Computed values

non-crystalline In–Ga–Zn oxide with [In]:[Ga]:[Zn] = 2:1:3, O atom (neighbours Ga at 1.79 Å (which has 4 O), In at 2.13 Å (5 O), In at 2.17 Å (4 O); 2.68 Å from the defect) at an O vacancy (charge 0; the missing O was bonded to 1 In, 2 Ga and 1 Zn; nearest metals Ga at 1.5 Å, In at 1.9 Å, Zn at 2.0 Å, Ga at 2.4 Å and In at 3.2 Å), 1 eV broadening, energies calibrated against the measured ZnO peak
functional: r2SCAN with a full core hole
remark: such values missed their lab check; a learned potential made the glass
onset of the O K-edge absorption (where the cross-section reaches 0.25 Mb): 531.57 eV
centroid of the O K-edge absorption (over 528 to 548 eV): 538.51 eV
peak energy of the O K-edge absorption (1st of 4 peaks): 533.0 eV
peak energy of the O K-edge absorption (2nd of 4 peaks): 535.8 eV
peak energy of the O K-edge absorption (3rd of 4 peaks): 538.0 eV
peak energy of the O K-edge absorption (4th of 4 peaks): 541.7 eV